Calculated properties

- Ni$_2$Bi in I4/mmm: r²SCAN+rVV10 volume per atom 15.1 A^3/atom